Computed values

r²SCAN ΔSCF on r²SCAN+rVV10 geometries run on amorphous SiO2 surface with OH at an areal density of 4.1 nm⁻², C atom (in C4H11O3Si; bonded to 2 H, O and C; one of 2 alike) of the adsorbed product of the step O-Si(OEt)3* + H2O → O-Si(OH)(OEt)2* + EtOH (earlier: Si(OEt)4 binds at O-H and loses OEt as EtOH), 0.69 nm⁻² coverage (remark: not checked against measurements; one small patch, and a learned potential made the glass; the surface is metastable, as it has a lower form; the product may have lower forms) finished: core-level C 1s binding-energy shift (relative to C bonded to 2 H, O and C in gaseous Si(OEt)4) = 0.14 eV, initial-state part of the C 1s shift (relative to C bonded to 2 H, O and C in gaseous Si(OEt)4) = 0.55 eV, final-state (screening) part of the C 1s shift (relative to C bonded to 2 H, O and C in gaseous Si(OEt)4) = -0.41 eV